DFT results

orthorhombic SnGeO<sub>4</sub> in Cmmm, Sn<sub>Ge</sub><sup>0</sup>, supercell size: 24 atoms, reference: pure elements
functional: PBE+D3(BJ)
energy of formation: -0.21 eV

monoclinic CdBrCl in Cm
functional: PBE0@PBE
theoretical VBM–CBM gap: 4.80 eV